Ga₃Al₃Mg₂Fe [P-62m, #189] by MACE-MPA-0 (machine-learned potential) → lowest optical phonon at the zone centre (negative if imaginary) 51.35 cm⁻¹
KCoO2 [P63/mmc] by r²SCAN → lowest optical phonon at the zone centre (negative if imaginary) 83.12 cm⁻¹
C12H12S4 [P21/c], at 6 GPa by r2SCAN+D3(BJ) → lowest optical phonon at the zone centre (negative if imaginary) 37.76 cm⁻¹
Rh₂GeAs [Pmc2₁, #26] by MACE-MPA-0 (machine-learned potential) → lowest optical phonon at the zone centre (negative if imaginary) 72.35 cm⁻¹
RbKO6 [C2/m] by MACE-MPA-0 (machine-learned potential) (remark: doubtful: it relaxed to a cell whose proportions differ from the given one's by over 8%) → lowest optical phonon at the zone centre (negative if imaginary) -46.23 cm⁻¹
AlGa₄As₅ [I-4, #82], (001) plane strained biaxially by +1.5%, remaining dimensions unchanged by r²SCAN → lowest optical phonon at the zone centre (negative if imaginary) 94.44 cm⁻¹
Pt₇W [I4/mmm, #139] by EAM (force field) → lowest optical phonon at the zone centre (negative if imaginary) 66.22 cm⁻¹
SnZn₂Ni₄Fe [P4/mmm, #123] by LDA (remark: not the ground state) → lowest optical phonon at the zone centre (negative if imaginary) 102.8 cm⁻¹
ZnCd₄Se₅ [R-3m, #166] by SevenNet-l3i5 (machine-learned potential) → lowest optical phonon at the zone centre (negative if imaginary) -52.43 cm⁻¹
Bi₂Sr₂BaO₆ [I4/mmm, #139] by r2SCAN+D3(BJ)-ATM → lowest optical phonon at the zone centre (negative if imaginary) -63.26 cm⁻¹, mean electronic relative permittivity 5.359, long-wavelength refractive index (mean over directions) 2.315
MgHgZnS3 [P3m1] by PBEsol → lowest optical phonon at the zone centre (negative if imaginary) 35.17 cm⁻¹
Sc₂KRbS₄ [P-6m2, #187] by PET-MAD-S 1.6+D3(BJ) (machine-learned potential) → lowest optical phonon at the zone centre (negative if imaginary) 62.69 cm⁻¹
MnTiS₈ [P422, #89] by MACE-MPA-0 (machine-learned potential) → lowest optical phonon at the zone centre (negative if imaginary) 67.59 cm⁻¹
B₇P₃As₂Sb₂ [R3m, #160] by PET-MAD-S 1.6 (machine-learned potential) → lowest optical phonon at the zone centre (negative if imaginary) 70.17 cm⁻¹
Ga₄ScZr [P6/mmm, #191] by HSE06 → lowest optical phonon at the zone centre (negative if imaginary) 16.11 cm⁻¹
C₈H₆Te₂ [P2₁/c, #14] by HSE06+D3(BJ) → lowest optical phonon at the zone centre (negative if imaginary) 30.45 cm⁻¹